## Br10O4Pb9 (space group P4/n), (001) surface, terminated by half a plane of Br over 5 Br
r2SCAN+rVV10 results
occupied surface-state energy referenced to the valence band top: 0.12 eV
average surface stress (f_xx + f_yy)/2 (positive in tension): 0.6 N/m

## calcite-type gallium orthoborate (space group R-3c), (10-11) surface, terminated by half a plane of Ga over O
r²SCAN results
occupied surface-state energy referenced to the valence band top: 0.70 eV
E_CBM − E_SS (lowest unoccupied surface state): 0.11 eV
average surface stress (f_xx + f_yy)/2 (positive in tension): 0.1 N/m

## BaO17Sc4Si5 (space group P21/m), (001) surface, terminated by 2 O over Ba (out of BaO2), 2 O, 2 Si, Sc2O2, 2 O, 2 O (out of BaO2) and Si
r²SCAN results
occupied surface-state energy referenced to the valence band top: 0.93 eV
average surface stress (f_xx + f_yy)/2 (positive in tension): 1.6 N/m

## dittmarite-type KNiPO4·H2O, (110) surface, terminated by H (out of KH) over O, H, O, K (out of KH) and Ni
r2SCAN+U results
occupied surface-state energy referenced to the valence band top: 0.22 eV
E_CBM − E_SS (lowest unoccupied surface state): 0.80 eV
average surface stress (f_xx + f_yy)/2 (positive in tension): -0.4 N/m

## rutile MgF2 (space group P42/mnm), (101) surface, ending in F over Mg
r²SCAN results
occupied surface-state energy referenced to the valence band top: 0.59 eV
E_CBM − E_SS (lowest unoccupied surface state): 0.36 eV
average surface stress (f_xx + f_yy)/2 (positive in tension): 0.9 N/m

## AuO6Sc3 (space group P-1), (1-10) surface, terminated by half a plane of O over O
r²SCAN results
occupied surface-state energy referenced to the valence band top: 0.47 eV
average surface stress (f_xx + f_yy)/2 (positive in tension): 1.6 N/m

## CuGdO2 (space group P63/mmc), (10-11) surface, terminated by half a plane of Gd over O
r²SCAN results
occupied surface-state energy referenced to the valence band top: 0.18 eV
E_CBM − E_SS (lowest unoccupied surface state): 0.99 eV
average surface stress (f_xx + f_yy)/2 (positive in tension): 0.0 N/m

## delafossite AgScO2 (space group R-3m), (01-12) surface, ending in O over AgSc
r²SCAN results
occupied surface-state energy referenced to the valence band top: 0.13 eV
average surface stress (f_xx + f_yy)/2 (positive in tension): 0.2 N/m

## BHO4Zn2 (space group P21), (10-2) surface, terminated by ZnO over Zn
r²SCAN results
occupied surface-state energy referenced to the valence band top: 0.40 eV
average surface stress (f_xx + f_yy)/2 (positive in tension): -0.2 N/m

## Ba2LaAlTe5 (space group Cmc21), (010) surface, ending in Te over Te
r2SCAN+rVV10 results
occupied surface-state energy referenced to the valence band top: 0.66 eV
average surface stress (f_xx + f_yy)/2 (positive in tension): -0.2 N/m

## alpha-copper(II) orthoarsenate (space group P21/c), (100) surface, terminated by Cu over half a plane of O and O
r²SCAN results
occupied surface-state energy referenced to the valence band top: 0.21 eV
average surface stress (f_xx + f_yy)/2 (positive in tension): -2.0 N/m

## Al(OH)2Br·2H2O (space group C2/c), (100) surface, ending in half a plane of H over half a plane of H and O
r2SCAN+rVV10 results
occupied surface-state energy referenced to the valence band top: 0.38 eV
average surface stress (f_xx + f_yy)/2 (positive in tension): 0.0 N/m

## CsO6UV (space group P21/c), (001) surface, terminated by O over V
r²SCAN results
occupied surface-state energy referenced to the valence band top: 0.13 eV
average surface stress (f_xx + f_yy)/2 (positive in tension): 0.0 N/m

## ClErH2O2 (space group P21/m), (10-1) surface, terminated by Cl (out of OCl) over Er, O (out of OCl) and H
r2SCAN+rVV10 results
remark: 4f levels left out
occupied surface-state energy referenced to the valence band top: 0.45 eV
average surface stress (f_xx + f_yy)/2 (positive in tension): 0.9 N/m

## reidite-type hafnium(IV) silicate, (001) surface, terminated by 2 O over HfSi
r²SCAN results
occupied surface-state energy referenced to the valence band top: 0.25 eV
average surface stress (f_xx + f_yy)/2 (positive in tension): 4.1 N/m

## FeNbO4 (space group C2/m), (100) surface, ending in O over Nb
r2SCAN+U results
occupied surface-state energy referenced to the valence band top: 0.33 eV
average surface stress (f_xx + f_yy)/2 (positive in tension): -0.4 N/m

## tetragonal silicon(IV) sulfide, (110) surface, terminated by S over Si
r²SCAN results
occupied surface-state energy referenced to the valence band top: 0.60 eV
E_CBM − E_SS (lowest unoccupied surface state): 0.11 eV
average surface stress (f_xx + f_yy)/2 (positive in tension): 0.1 N/m

## Na2PtSe2 (space group Cmc21), (010) surface, terminated by Se over Na
r²SCAN results
occupied surface-state energy referenced to the valence band top: 0.53 eV
average surface stress (f_xx + f_yy)/2 (positive in tension): 0.0 N/m

## normal spinel magnesium thioindate, (211) surface, terminated by half a plane of In2S4 over S
r²SCAN results
occupied surface-state energy referenced to the valence band top: 1.69 eV
average surface stress (f_xx + f_yy)/2 (positive in tension): -0.9 N/m

## BaCaCr2O8 (space group P-3m1), (10-12) surface, ending in O over CrO3
r²SCAN results
occupied surface-state energy referenced to the valence band top: 0.54 eV
E_CBM − E_SS (lowest unoccupied surface state): 0.17 eV
average surface stress (f_xx + f_yy)/2 (positive in tension): 0.7 N/m

## C6H8Cl2O4Pb2 (space group P21/c), (011) surface, ending in Cl over Cl, half a plane of Pb, H, HO, H5O, C, PbH, C3O, C, CO and Cl
r2SCAN+rVV10 results
occupied surface-state energy referenced to the valence band top: 0.96 eV
E_CBM − E_SS (lowest unoccupied surface state): 0.74 eV
average surface stress (f_xx + f_yy)/2 (positive in tension): 0.0 N/m

## Cu3Ga2O18Se6 (space group P21/c), (001) surface, terminated by O (out of SeO) over half a plane of O, Se (out of SeO) and 2 O
r²SCAN results
occupied surface-state energy referenced to the valence band top: 0.30 eV
average surface stress (f_xx + f_yy)/2 (positive in tension): 0.1 N/m

## AgMgNiF6 (space group C2/c), (001) surface, ending in half a plane of Ag over 3 F
r2SCAN+U results
occupied surface-state energy referenced to the valence band top: 0.37 eV
average surface stress (f_xx + f_yy)/2 (positive in tension): -0.4 N/m

## F6TiV (space group Fm-3m), (110) surface, terminated by 2 F over TiVF2
r2SCAN+U results
occupied surface-state energy referenced to the valence band top: 0.13 eV
average surface stress (f_xx + f_yy)/2 (positive in tension): -0.2 N/m

## Bi2O9S2 (space group P-1), (010) surface, terminated by O over half a plane of O, half a plane of O and Bi
r²SCAN results
occupied surface-state energy referenced to the valence band top: 0.94 eV
E_CBM − E_SS (lowest unoccupied surface state): 0.11 eV
average surface stress (f_xx + f_yy)/2 (positive in tension): 0.7 N/m

## Bi2O2Sr5 (space group P4/mmm), (101) surface, terminated by half a plane of Bi over Sr
r2SCAN+rVV10 results
occupied surface-state energy referenced to the valence band top: 0.11 eV
E_CBM − E_SS (lowest unoccupied surface state): 0.15 eV
average surface stress (f_xx + f_yy)/2 (positive in tension): 0.7 N/m

## Na2NbO2(AsO4) (space group C2/c), (001) surface, ending in half a plane of O over O, NaOAs, Nb, 2 O, O, 2 Na, O, 2 O, Nb, NaOAs, O, 2 O and O
r²SCAN results
occupied surface-state energy referenced to the valence band top: 0.51 eV
average surface stress (f_xx + f_yy)/2 (positive in tension): 0.3 N/m

## Si2ON2 (space group Cmc21), (010) surface, ending in 2 N over 2 Si
r²SCAN results
occupied surface-state energy referenced to the valence band top: 0.38 eV
E_CBM − E_SS (lowest unoccupied surface state): 1.47 eV
average surface stress (f_xx + f_yy)/2 (positive in tension): 0.8 N/m

## cobalt(II) orthoborate kotoite, (010) surface, terminated by O over half a plane of B, 2 O and 3 Co
r2SCAN+U results
occupied surface-state energy referenced to the valence band top: 1.37 eV
E_CBM − E_SS (lowest unoccupied surface state): 0.39 eV
average surface stress (f_xx + f_yy)/2 (positive in tension): -0.4 N/m

## SeSr3Te2 (space group P-3m1), (10-11) surface, terminated by half a plane of Sr over Te, Sr and Se
r2SCAN+rVV10 results
occupied surface-state energy referenced to the valence band top: 0.13 eV
average surface stress (f_xx + f_yy)/2 (positive in tension): 0.2 N/m

## H3O9P3Sc2 (space group P63/m), (10-11) surface, terminated by H over O and ScPO2
r²SCAN results
occupied surface-state energy referenced to the valence band top: 0.32 eV
average surface stress (f_xx + f_yy)/2 (positive in tension): 0.3 N/m

## calcite-type zinc(II) carbonate, (01-18) surface, terminated by O over ZnCO
r²SCAN results
occupied surface-state energy referenced to the valence band top: 0.54 eV
average surface stress (f_xx + f_yy)/2 (positive in tension): 0.9 N/m